[SevenNet-0 (machine-learned potential)] GeMgO6SiZn (space group R3): bulk modulus K = 168 GPa
[GGA-PBE] CuPtSn2 (10-10) (space group P-3m1), 3.5 Å thick: average DOS within approximately ±0.2 eV of the Fermi level = 0.431 states/eV per atom
[HSE] OSn, two-dimensional crystal: VBM depth below vacuum = 5.98 eV
[r²SCAN] Cu2TlS2 (space group I4/mmm), (101) surface, 7.1 Å film: theoretical band gap E_g = 0.00 eV
[HSE] SSeTeZn3 (11-20) (space group P3m1), 8.2 Å thick: theoretical E_g (direct) = 2.733 eV
[MEAM (force field)] NTi (001), 10.6 Å thick: γ_surf = 1.77 J/m2
[GGA-PBEsol] InLu2Pd2, (100)-oriented slab, about 8 Å thick, orientation given in the ordered crystal's axes, with hafnium in place of the outermost lutetium: nearest-neighbor distance averaged over all atoms = 2.757 Å, thickness t measured between outermost atomic centres = 5.910 Å, shortest interatomic distance between a substituted site and the remainder of the film = 2.643 Å
[GGA-PBE] BiCuOTe (100) (space group P4/nmm), 4.1 Å thick: average DOS within approximately ±0.2 eV of the Fermi level = 0.138 states/eV per atom
[GGA-PBE] ordered Ge0.125Si0.875 (space group R3m), B atom occupying a Si lattice site (B_Si) (site 6 of 7), 1 out of 28: lattice parameter a = 3.847 Å, c-axis lattice parameter = 37.83 Å, mean dopant-site bond length (CN = 4) = 2.105 Å, relative change in volume per atom = -2.836 %
[SCAN] CrGe2S3 (space group Immm) (remark: doubtful: it includes the strain energy of another functional's geometry): formation enthalpy = -0.41 eV per atom
[PBE+D3(BJ)] lithium-intercalated graphite (C6Li), (10-10) surface plane, 7.5 Å thick (remark: doubtful: it includes the strain energy of another functional's geometry): γ_surf = 4.09 J/m2
[PBE+D3(BJ)] Hf2SnS3Se3 (space group Cm) (remark: doubtful: the gap is so narrow that the bands may be inverted): effective mass of electrons = 0.51 m_0
[PBE+D3(BJ)] dhcp Al (10-10) (space group P63/mmc), 4.9 Å thick: γ_surf = 1.17 J/m2; vs measured: Al (Fm-3m): mean surface energy = 1.08 J/m² (at the melting point)
[r²SCAN] GaBAl2N4 (space group Pm): effective mass of electrons = 0.35 m_0
[GGA-PBE] Al3Rh (11-20) (space group P-6m2), 8.7 Å thick: workfunction = 4.15 eV
[HSEsol] MgHgZn2Te4 (space group P-4m2), V substituting for Zn, 1 in 8: theoretical energy of the lowest unoccupied state relative to the highest occupied state = 0.635 eV, total magnetic moment per cell = 3 Bohr magnetons, largest atomic spin magnetic moment = 2.525 Bohr magnetons
[WC] orthorhombic tridymite (SiO2) (space group C2221), (110) surface, 4.4 Å film (remark: doubtful: it includes the strain energy of another functional's geometry): γ_surf = 0.55 J/m2; vs measured: SiO2 (amorphous): mean surface energy = 0.26 J/m² (296 K, total surface energy, anhydrous, heat of solution)
[GGA-PBEsol] MoSi6W2 (001) (space group C222), 19.9 Å thick: workfunction = 4.32 eV
[PET-OMat-S (machine-learned potential)] Cd5HgS5Se (space group P31m): bulk modulus K = 51 GPa
[GGA-PBEsol] Be2S3Se3Zn4 (space group Cm): formation enthalpy = -0.78 eV per atom
[r²SCAN] Mg5O6Zn (010) (space group Cmmm), 12.7 Å thick: conduction band minimum below the vacuum level = 1.46 eV
[SCAN] Mo2Si6W (001) (space group C222), 6.6 Å thick: theoretical band gap E_g = 0.00 eV
[AM05] AlCuNb2 (space group Pmmm), neutral Nb-on-Cu antisite defect (Nb_Cu), 32-atom cell, chemical potentials of the pure elements (remark: doubtful: it includes the strain energy of another functional's geometry): E_f = 0.29 eV
[GGA-PBEsol] rock-salt NiO (110), 7.3 Å thick (remark: not the ground state; doubtful): workfunction = 4.63 eV; vs measured: NiO (Fm-3m): work function = 6.3 eV (photoemission spectroscopy)
[GGA-PBE] ceria (CeO2) (space group Fm-3m), (111) surface, 6.3 Å film: nearest-neighbor distance averaged over all atoms = 2.322 Å, slab thickness between the outermost nuclei = 4.645 Å, shortest interatomic distance = 2.303 Å
[rev-vdW-DF2] ordered W0.5Mo0.5O3 (space group Amm2), two-dimensional crystal, 1-layer slab: nearest-neighbor distance averaged over all atoms = 1.809 Å, thickness t measured between outermost atomic centres = 6.401 Å, lattice parameter a = 3.746 Å, b-axis lattice constant = 3.772 Å
[r²SCAN+D3(BJ)] Br4Cd3Cl2 (space group P-1), two-dimensional crystal, 1-layer slab: effective mass of electrons = 0.41 m_0
[GGA-PBEsol] SnSi4C5 (space group P3m1), neutral F interstitial, 30-atom cell (remark: doubtful): total magnetic moment per cell = 0.119 Bohr magnetons, largest atomic spin magnetic moment = 0.019 Bohr magnetons
[GGA-PBE] AlInS3 (11-20) (space group R3c), 6.3 Å thick: conduction band minimum below the vacuum level = 4.77 eV
[PET-OMat-S (machine-learned potential)] rock-salt ScN (space group Fm-3m), (001) surface, 4.5 Å film: γ_surf = 1.12 J/m2
[GGA-PBEsol] PbFCl-type BaClH, neutral H vacancy (V_H), 24-atom supercell: average outward movement of the atoms coordinating the defect site = 0.028 Å, largest displacement magnitude among host-lattice atoms = 0.029 Å
[r²SCAN] IrMoO8Ru2 (space group Pm): magnetization M = 0.09 μB per atom